Simulation summary

## aqueous [Ta(H2NSO3)(OH)4(H2O)], distorted octahedral, singlet, ligand bound by 1 sulfuryl O; ligand, in any protonation state: sulfamate
B3LYP-D4/C-PCM with no outer waters results
bond length from Ta to the ligand's sulfuryl O: 2.228 Å
minimum tantalum–oxygen bond length to an OH ligand: 1.904 Å
maximum Ta–OH bond distance: 1.931 Å
Ta–OH₂ distance: 2.249 Å

## aqueous [Ta(SO4)(OH)3(H2O)2], distorted octahedral, singlet, ligand bound by 1 sulfuryl O; ligand, in any protonation state: sulfate
B3LYP-D4/C-PCM with no outer waters results
bond length from Ta to the ligand's sulfuryl O: 2.008 Å
minimum tantalum–oxygen bond length to an OH ligand: 1.891 Å
maximum Ta–OH bond distance: 1.902 Å
minimum Ta–O(H2O) bond distance: 2.209 Å
longest Ta–O(aqua) distance: 2.238 Å

## aqueous-phase [Ta(CH3O3S)(OH)4(H2O)], distorted octahedral, singlet, ligand bound by 1 sulfuryl O; ligand, in any protonation state: methanesulfonate
B3LYP-D4/C-PCM with no outer waters results
bond length from Ta to the ligand's sulfuryl O: 2.164 Å
minimum tantalum–oxygen bond length to an OH ligand: 1.912 Å
maximum Ta–OH bond distance: 1.940 Å
Ta–OH₂ distance: 2.272 Å